Calculated properties

According to optPBE-vdW, Ag2In2Se3Te (C2) has a computed gap between filled and empty levels of 0.109 eV.
At the HSE06 hybrid DFT level, a neutral Ga vacancy in WGa4 (Im-3m) (40-atom cell) shows a computed gap between filled and empty levels of 0.000 eV and a largest spin moment on one atom of 0.135 μB.
According to DD-RSH-CAM, a copper dopant on a magnesium site (Cu(Mg)) in PtMgO3 (#161) (1 of 8 replaced) has a computed gap between filled and empty levels of 2.957 eV, a net spin moment of the cell of 1 μB and a largest spin moment on one atom of 0.901 μB.
According to GGA-PBEsol, a neutral indium vacancy defect (Vac(In)) (site 6 of 8) in ordered InP0.625As0.375 (#156) (48-atom host supercell) (remark: doubtful: the moment doesn't fit the electron count, so bands are partly filled on this k-mesh) has a computed gap between filled and empty levels of 0.000 eV.
At the DFT-LDA level, a neutral selenium vacancy defect (Vac(Se)) (site 2 of 2) in Pb8SSe6Te (#65) (32-atom host supercell) shows a computed gap between filled and empty levels of 0.000 eV.
According to HSE06+D3(BJ), a vanadium dopant on a tellurium site (site 1 of 3) in alpha-As2Te3 (16.7% V doping) (remark: doubtful: the moment doesn't fit the electron count, so bands are partly filled on this k-mesh) has a computed gap between filled and empty levels of 0.000 eV, a net spin moment of the cell of 1.434 μB and a largest spin moment on one atom of 1.817 μB.
According to HSE06+D3(BJ), Pb substituting for In (site 2 of 5) in In5GaSe6 (P3m1) (1 in 20) has a computed gap between filled and empty levels of 0.000 eV.
At the AM05 level, neutral antisite gallium on the antimony sublattice (Ga(Sb)) (site 1 of 2) in Ga7As5Sb2 (#1) (28-atom host supercell) shows a computed gap between filled and empty levels of 0.000 eV.
At the PBEsol0 level, UNa2F6 (#147) shows a computed gap between filled and empty levels of 4.287 eV and a largest spin moment on one atom of 1.977 μB.
At the r2SCAN meta-GGA level, ordered Ba2Si0.5Ge0.5 (#166) shows a computed gap between filled and empty levels of 0.176 eV.
At the PBEsol+D3 level, PbRb2O3 (#62) shows a computed gap between filled and empty levels of 1.403 eV.
At the DFT-LDA level, a cadmium dopant on an aluminum site (Cd(Al)) (site 6 of 8) in ordered AlAs0.125Sb0.875 (#156) (1 of 32 replaced) shows a computed gap between filled and empty levels of 0.000 eV.
At the rVV10 level, Hg3BeTe4 (#38) (remark: doubtful: the k-points may have missed a band edge, or a crossing of bands) shows a computed gap between filled and empty levels of 0.195 eV.
According to HSE06 hybrid DFT, a bismuth dopant on a selenium site (Bi(Se)) in Al2CuAsSe2 (#119) (1 of 10 replaced) has a computed gap between filled and empty levels of 0.761 eV, a net spin moment of the cell of 1 μB and a largest spin moment on one atom of 0.277 μB.
According to GGA-PBEsol, AgCd2GaSe4 (Cm) has a computed gap between filled and empty levels of 0.000 eV.
According to r2SCAN meta-GGA, Sn2Pb2S3Se (#99) has a computed gap between filled and empty levels of 0.086 eV.
At the r2SCAN meta-GGA level, a manganese dopant on a tantalum site (Mn(Ta)) in TaP (#109) (5.56% Mn doping) (remark: doubtful: the moment doesn't fit the electron count, so bands are partly filled on this k-mesh) shows a computed gap between filled and empty levels of 0.000 eV.
According to HSE06 hybrid DFT, a neutral P vacancy (site 1 of 2) in In6P2AsSb3 (Pmm2) (24-atom cell) has a computed gap between filled and empty levels of 0.000 eV.
According to N12, an antimony dopant on a tungsten site (Sb(W)) in WNiO4 (#13) (25% Sb doping) (remark: not the ground state) has a computed gap between filled and empty levels of 0.000 eV.
According to HSE06 hybrid DFT, a neutral oxygen self-interstitial (O(i)) in NbBiSr2O6 (#146) (30-atom host supercell) has a computed gap between filled and empty levels of 1.437 eV.
According to TPSS, Sb substituting for Sn (next to 3 Ge and 1 Sn) in Sn3Ge5Si4 (Cm) (1 in 9) has a computed gap between filled and empty levels of 0.000 eV.
At the GGA-PBEsol level, S substituting for N (next to 6 Y) in YLuN2 (P-3m1) (5.56% S) shows a computed gap between filled and empty levels of 0.000 eV.
According to N12, Cd4Hg3SeTe6 (P1) has a computed gap between filled and empty levels of 0.026 eV.
At the HSE06 hybrid DFT level, a tungsten dopant on a titanium site (W(Ti)) in ordered Hf0.5Ti0.5Zn (#123) (1 of 8 replaced) shows a computed gap between filled and empty levels of 0.000 eV.
At the GGA-PBEsol level, a selenium dopant on a phosphorus site (Se(P)) in ordered InP0.25As0.75 (#6) (1 of 4 replaced) shows a computed gap between filled and empty levels of 0.000 eV.
According to vdW-DF-cx, an antimony dopant on a phosphorus site (Sb(P)) (4-fold site) in Zn4RbP3 (#166) (1 of 12 replaced) has a computed gap between filled and empty levels of 0.169 eV.
At the r²SCAN+rVV10 level, a silver dopant on an antimony site (Ag(Sb)) (3-fold site) in Sb2AsS2 (#12) (1 of 12 replaced) shows a computed gap between filled and empty levels of 0.067 eV.
According to r2SCAN meta-GGA, pyrite-type PdN2 (remark: doubtful: the k-points may have missed a band edge, or a crossing of bands) has a computed gap between filled and empty levels of 0.023 eV.
At the GGA-PBEsol level, Sb substituting for Te (site 4 of 4) in Hg3Zn5S4Te4 (Pm) (1 in 8) shows a computed gap between filled and empty levels of 0.000 eV.
According to DFT-LDA, a neutral Si interstitial in SnSi2As4 (P-42m) (28-atom cell) has a computed gap between filled and empty levels of 0.000 eV.
At the r2SCAN meta-GGA level, an antimony dopant on a tellurium site (Sb(Te)) (site 2 of 2) in Cd7S2Se3Te2 (#8) (1 of 6 replaced) shows a computed gap between filled and empty levels of 0.000 eV.
At the MS-B86bl level, Ti substituting for Nb (site 2 of 4) in VNb4O12 (P1) (1 in 8) shows a computed gap between filled and empty levels of 0.775 eV.